First-principles data

With DFT-r2SCAN, we obtain for Mg substituting for Mo in ZnMoO4 (space group P2/c) (1 in 4) a unit cell dimension a of 4.620 angstrom, a b-axis length of 5.747 angstrom, a c-axis lattice parameter of 5.011 angstrom, a mean dopant-site bond length (CN = 4) of 2.045 angstrom and a ΔV/V (per-atom volumes) of 1.756 %.
Calculations on the tantalum nickel phosphide TaNi4P2 (space group P4_2/mnm) with DFT-PBEsol yield a formation energy of -0.67 eV/atom.
Calculations on the (110) surface plane of calcium magnesium fluoride CaMgF4 (space group C2/c) (film 9.6 angstroms in thickness) with DFT-r2SCAN yield an ionisation energy of 7.60 eV.
Calculations on a thin film exposing the (001) face of AgBS2 (thickness t ≈ 9 Å (ordered-cell indices), O substitution at the outermost S sites) with TASK yield a theoretical minimum vertical band gap of 2.784 eV.
With PBEsol+DMFT, we obtain for a Hg-on-Zn substitution (Hg_Zn) in iron zinc oxide FeZnO3 (space group R-3) (1/8 substitution) a largest persistent d-electron local moment in the paramagnet of 4.616 μ_B and a largest equal-time local magnetic moment of any d shell of 4.652 μ_B.
With OFR2, we obtain for a neutral Pt vacancy (next to 12 Pt) in IrPt7 (space group Fm-3m) (32-atom cell) a density of states N(E) averaged over approximately E_F ± 0.4 eV of 1.481 states/eV per atom.
Calculations on the (100) surface plane of FePt2Ga intermetallic (space group I4/mmm) (film 7.8 angstroms in thickness) with DFT-r2SCAN yield a workfunction of 4.74 eV.
Calculations on the gadolinium rhodium silicide GdRhSi (space group Pnma) with SevenNet-l3i5 (machine-learned potential) yield a min. optical phonon freq. at Γ (imag. as negative) of 85.16 cm^-1.
With DFT-r2SCAN, we obtain for the (110) surface of Rb3CrH6 (space group Fm-3m) (12.3 Å film) a net spin moment of 0.30 μB/atom.
With DFT-HSE06, we obtain for the lithium barium gallium phosphide LiBaGaP2 (space group C2/m) a mean atomic volume of 22.1 Å³ per atom.
Calculations on the (11-20) surface of In2Ga2N3As (space group P3m1) (3.5 Å film) with DFT-HSE06 yield a theoretical minimum vertical band gap of 2.627 eV.
With DFT-r2SCAN, we obtain for the (100) surface of Na2PtSe2 (space group Cmc21) (7.4 Å film) a specific surface energy of 0.76 J/m².
Calculations on TiW5Al2 intermetallic (space group P-4m2) with DFT-r2SCAN yield a density of states N(E) averaged over approximately E_F ± 0.4 eV of 0.509 states/eV per atom.
With DFT-HSE06, we obtain for the (11-20) surface plane of tantalum aluminum carbide Ta2AlC (space group R3m) (film 7.7 angstroms in thickness) (remark: doubtful: it includes the strain energy of another functional's geometry) a specific surface energy of 3.06 J/m².
With BEEF-vdW, we obtain for the (110) surface plane of titanium manganese antimonide TiMn2Sb (space group Fm-3m) (film 4.2 angstroms in thickness) (remark: doubtful) a net spin moment of 0.78 μB/atom.
With PET-MAD-S 1.6 (machine-learned potential), we obtain for Ge substituting for As in Ba2As (space group Pnma) (1 in 8) an energy of substitution of 1.07 eV.
With DFT-HSE06, we obtain for Mg3ZnIn4As4Se4 (space group R3m) a mass density of 4.630 g/cm3, a mean nearest-neighbour distance of 2.574 angstrom, a unit cell dimension a of 8.511 angstrom, a c-axis lattice parameter of 20.81 angstrom, a mean Zn–neighbor distance (4 nearest neighbors) of 2.537 angstrom and a mean Mg–neighbor distance (4 nearest neighbors) of 2.604 angstrom.
Calculations on a neutral In-on-Ga antisite defect (In_Ga) (next to 4 N) in In3Ga3N4As2 (space group Cm) (36-atom simulation cell, with respect to the elemental phases) with rev-vdW-DF2 (remark: doubtful: it includes the strain energy of another functional's geometry) yield a formation enthalpy of 0.10 eV.
Experiment gives bulk Ga0.5In0.5P (alloy, F-43m) a band gap of 1.98 eV. Calculations on the (11-20) surface plane of indium gallium phosphide InGaP2 (space group R-3m) (film 6.0 angstroms in thickness) with HISS+SOC yield a theoretical minimum vertical band gap of 0.877 eV.
With DFT-r2SCAN, we obtain for a Na-on-Sr substitution (Na_Sr) in strontium yttrium oxide SrY2O4 (space group Cmcm) (doped with 16.7% sodium) a M_tot per cell of 1 μ_B and a largest atomic spin magnetic moment of 0.108 μ_B.
With DFT-PBEsol, we obtain for the (100) surface of ScGeO (space group P4/nmm) (3.7 Å film) (remark: doubtful) a density of states N(E) averaged over approximately E_F ± 0.2 eV of 0.488 states/eV per atom.
Calculations on the (010) surface plane of scandium nickel germanide ScNiGe (space group Pnma) (film 6.1 angstroms in thickness) with DFT (LDA) yield a density of states N(E) averaged over approximately E_F ± 0.2 eV of 0.671 states/eV per atom.
With r²SCAN+D3(BJ)-ATM, we obtain for a neutral S-on-Sn antisite defect (S_Sn) in tin zirconium niobium sulfide SnZrNb2S8 (space group P3m1) (48-atom simulation cell) a density of states N(E) averaged over approximately E_F ± 0.4 eV of 0.347 states/eV per atom.
Calculations on a neutral Sb vacancy (V_Sb) (next to 10 Ti) in titanium copper antimonide Ti10CuSb5 (space group C2) (32-atom simulation cell) with r²SCAN+SOC yield a density of states N(E) averaged over approximately E_F ± 0.4 eV of 0.922 states/eV per atom.